First-principles data

Crystal; Space group; System; Theory; Result; measured
Fe2IrOsTa4; R-3m; -2.4% axial strain in the [0001] direction; r²SCAN; magnetic moment 0.5 μB/atom; -
MoTiTe4; P4/mmm; +0.75% biaxial strain in the (001) plane; WC; "density of states within about 0.2 eV of the Fermi level 1.097 states/eV per atom; spin polarisation near the Fermi level 6.38 %; largest spin moment on one atom 1.302 μB"; -
Ge2O8SiZr; Pmmm; -; PBE; bulk modulus 204 GPa; -
copper(I) aluminate (CuAlO2); R3m; -; LDA; formation energy -1.9 eV/atom; -
BaO6PbZr2; P4/mmm; +1% axial strain in the [100] direction; r²SCAN; "energy relative to the unstrained cell 1.113 meV/atom; uniaxial stress, positive in tension 2.647 GPa"; -
gallium(III) antimonide (GaSb); -; -; PBE; "lattice constant a 6.219 Å; density 5.289 g/cm³; mean distance to the nearest neighbour 2.693 Å"; a = 6.096 Å (zincblende, 298 K), density = 5.619 g/cm³ (sphalerite)
Ta3SbO10; Pmm2; -; HSE06@PBE; theoretical smallest direct gap 3.233 eV; -
GeSb2Se2Te2; -; sheet, +2% uniaxial strain in its plane, at right angles to a shortest lattice vector; rVV10; "mean distance to the nearest neighbour 2.904 Å; height between the outermost atoms 10.95 Å; shortest distance from Te to its first shell of neighbours 3.017 Å; longest distance from Te to its first shell of neighbours 3.220 Å; transverse strain in the plane -0.579 %"; -
NiSi2Zr; P4/mmm; -; LAK; "density of states within about 0.2 eV of the Fermi level 0.468 states/eV per atom; mean Fermi velocity 4.866 10⁵ m/s"; -
Zr4N4SO; Cm; -; SevenNet-0+D3(BJ) (machine-learned potential); lowest optical phonon at the zone centre (negative if imaginary) 49.31 cm⁻¹; -
C2MoTi; R-3m; -; PBE; "density of states within about 0.2 eV of the Fermi level 0.342 states/eV per atom; mean Fermi velocity 5.134 10⁵ m/s"; -
thortveitite-type scandium pyrosilicate; -; -3% (001) biaxial strain; PBEsol; "longest distance from Sc to its first shell of neighbours 2.132 Å; strain normal to the (001) plane 3.103 %"; -